Formula & Case & Method & Remark & Effective U parameter (correlation energy) [eV] \\
\hline
N-for-O substitution in amorphous Ga-Zn oxide with 2 Ga to every 1 Zn & O site, originally CN = 3 with r(O–Ga) = 1.87, 1.90, 1.94 Å & HSE06 & a learned potential made the glass; not checked against measurements, and a related check on crystals missed; a single hole may be bound too weakly; one site in one model & 0.49 \\